DFT results

When Ru2BaSi2 (space group I4/mmm) is calculated with r2SCAN meta-GGA, the field gradient Vzz (Ba) is -16.6 ×10²¹ V/m², the field gradient's asymmetry (Ba) is 0.00, the quadrupole coupling size (Ba) is 94.9 MHz, the highest NQR line (Ba) is 47.4 MHz, the field gradient Vzz (Ru) is 8.93 ×10²¹ V/m² and the field gradient's asymmetry (Ru) is 0.00.
When Ga11NiLa (space group C2/m) is calculated with r2SCAN meta-GGA, the states at the Fermi level is 0.35 per eV per atom.
When Fr5TlF6 (space group C2/m) is calculated with r2SCAN meta-GGA, the volume is 27.9 Å³ per atom.
We ran r2SCAN+rVV10 on ditellurium iodide (space group Pnma) and found that its computed band gap is 0.50 eV. When Te2I (phase not stated) is measured, the band gap is 0.69 eV (single crystal, thermal gap from conductivity, electrical conductivity vs temperature).
When Hf2NiS4 (space group Cm) is calculated with r2SCAN shifted to the HSE06 gap, the computed onset above band gap is 0.24 eV, the onset of direct absorption at 10 per μm is 1.79 eV, the direct absorption at 589 nm is 37 per μm and the efficiency of an ideal solar cell 0.5 μm thick by direct absorption is 24.3 %.
When Al4NbTi5 (space group P4/mmm) is calculated with r2SCAN meta-GGA, the colour CIELAB (L*) is 80, the colour CIELAB (a*) is 0.00, the colour CIELAB (b*) is 3 and the colour CIELAB (C*) is 3.
We ran HSE06 hybrid DFT on IrBiO4 (space group P21/c) and found that its electron mass in the lightest direction is 0.83 m_e, its electron mass in the heaviest direction is 1.6 m_e, its electron density of states mass is 1.5 m_e, its effective density of conduction states at 300 K is 4.5e+19 per cm³, its hole mass is 0.87 m_e and its hole mass in the lightest direction is 0.46 m_e.
We ran r2SCAN+rVV10 on C7H5FN2S (space group P21/c) and found that its mean Bader charge (C) is 0.27 e, its mean Bader charge (H) is 0.24 e, its mean Bader charge (N) is -1.31 e, its mean Bader charge (S) is 0.19 e and its mean Bader charge (F) is -0.69 e.